Computed values

With rev-vdW-DF2, we obtain for Ni(cyclo[CCHCHCHCH]) on the Ni(111) surface a shortest bond from adsorbate Ni to surface Ni of 2.32 Å, a shortest bond from adsorbate C to surface Ni of 1.96 Å, a Ni-C bond length within the adsorbate of 1.87 Å and a longest C-C bond length within the adsorbate of 1.47 Å.
Calculations on NiCp adsorbed on Al/Ni-terminated NiAl(110) precovered with 2.4 Ni(Cp) per nm² (1.64 nm² of surface per periodic cell) with rev-vdW-DF2 yield a shortest bond from adsorbate Ni to surface Ni of 2.37 Å, a shortest bond from adsorbate Ni to surface Al of 2.45 Å, a longest Ni-C bond length within the adsorbate of 2.12 Å and a C-C bond length within the adsorbate of 1.43 Å.